Calculated properties

Task: estimate the PBEsol on HSE06 geometries result for Ta(Hf)-Sc(Hf) in monoclinic hafnium dioxide (charge -1, spin 1/2, about C1 symmetry, nucleus: Hf with 7 O at 2.04 to 2.24 Å, 3.42 Å from the atom with the most spin) (remark: hardly checked against measurements for such a metal; the isotropic part lacks core polarization).
Answer: isotropic hyperfine coupling constant of ¹⁷⁷Hf 23.6 MHz and ¹⁷⁷Hf anisotropic hyperfine parameter b (A∥ = a + 2b) -0.44 MHz